* DyNi(SO4)(OH)3 (Pnma): r2SCAN+U shifted to the HSE06 gap (remark: 4f levels left out) energy at which direct absorption first reaches 1 per micrometre 5.81 eV, computed blueshift of the absorption onset from the bandgap 0.12 eV, energy at which direct absorption first reaches 10 per micrometre 7.17 eV, direct absorption coefficient at 589 nm 0.00 per μm, η$_{max}$ of an ideal 0.5 μm thick solar cell (direct transitions only) 0.0 %
* barium tetrafluoridobromate(III) (BaBr$_2$F$_8$) (I$\bar{4}$, tetragonal): r2SCAN shifted to the HSE06 gap energy at which direct absorption first reaches 1 per micrometre 5.31 eV, computed blueshift of the absorption onset from the bandgap 0.08 eV, energy at which direct absorption first reaches 10 per micrometre 6.62 eV, direct absorption coefficient at 589 nm 0.00 per μm, η$_{max}$ of an ideal 0.5 μm thick solar cell (direct transitions only) 0.0 %
* K1 Mg1 S3 Y1 (P2$_1$/m, monoclinic): r2SCAN+rVV10 shifted to the HSE06 gap energy at which direct absorption first reaches 1 per micrometre 4.19 eV, computed blueshift of the absorption onset from the bandgap 0.44 eV, energy at which direct absorption first reaches 10 per micrometre 4.47 eV, direct absorption coefficient at 589 nm 0.00 per μm, η$_{max}$ of an ideal 0.5 μm thick solar cell (direct transitions only) 0.0 %
* Sr3Fe3TaSi2O14 (P321): r2SCAN+U shifted to the HSE06 gap energy at which direct absorption first reaches 1 per micrometre 4.37 eV, computed blueshift of the absorption onset from the bandgap 0.26 eV, energy at which direct absorption first reaches 10 per micrometre 4.74 eV, direct absorption coefficient at 589 nm 0.00 per μm, η$_{max}$ of an ideal 0.5 μm thick solar cell (direct transitions only) 0.0 %